Computed values

MgCu5Al7 (Imm2) | r2SCAN | bulk modulus K: 113 GPa